{"formula": "monoclinic hafnium dioxide", "sg": "P2_1/c", "case": "In-S pair (In(Hf)–S(O)), charge -1, on the O site with 3 Hf at 2.04 to 2.14 Å", "xc": "r2SCAN", "remark": "such values missed their lab check", "initial-state O 1s binding-energy shift from the perfect crystal (one atom 3.4 Å from the defect's centre) [eV]": -0.12, "initial-state O 1s binding-energy shift from the perfect crystal (mean over 2 atoms 3.5 Å from the defect's centre) [eV]": -0.30, "initial-state O 1s binding-energy shift from the perfect crystal (one atom 3.8 Å from the defect's centre, the lower in value of 2 sorts there) [eV]": -0.23, "initial-state O 1s binding-energy shift from the perfect crystal (one atom 3.8 Å from the defect's centre, the higher in value of 2 sorts there) [eV]": -0.17, "initial-state O 1s binding-energy shift from the perfect crystal (one atom 4.5 Å from the defect's centre) [eV]": -0.32, "initial-state O 1s binding-energy shift from the perfect crystal (one atom 4.8 Å from the defect's centre) [eV]": -0.34}
{"formula": "monoclinic ZrO2", "sg": "P21/c", "case": "Sr on Zr's site next to Ta on Zr's site, charge -1", "xc": "r2SCAN", "remark": "such values missed their lab check", "initial-state O 1s binding-energy shift from the perfect crystal (one atom 1.3 Å from the defect's centre) [eV]": -0.22, "initial-state O 1s binding-energy shift from the perfect crystal (one atom 1.4 Å from the defect's centre) [eV]": -0.02, "initial-state O 1s binding-energy shift from the perfect crystal (one atom 2.4 Å from the defect's centre) [eV]": 0.28, "initial-state O 1s binding-energy shift from the perfect crystal (one atom 2.7 Å from the defect's centre, the lower in value of 2 sorts there) [eV]": -0.77, "initial-state O 1s binding-energy shift from the perfect crystal (one atom 2.7 Å from the defect's centre, the higher in value of 2 sorts there) [eV]": -0.10, "initial-state O 1s binding-energy shift from the perfect crystal (one atom 2.9 Å from the defect's centre) [eV]": -0.41}